Computed values

Formula; System; Method; Remark; log₁₀(kr / s⁻¹) at 125 °C; log₁₀(kr / s⁻¹) at 400 °C
Si•(Si₂O) dangling bond near the SiO₂/Si₀.₇₅Ge₀.₂₅(001) interface with the Si₀.₇₅Ge₀.₂₅ held to the Si in-plane lattice; 0.7 Å into the Si0.75Ge0.25 from interface 2, total charge +1, reaction: Si-F → bare Si + F in a nearby bond; HSE06 + transition-state theory with a kT/h prefactor; "one path at one site in one model; more than one step, with one saddle converged; not checked against measurements"; -3.3; 3.6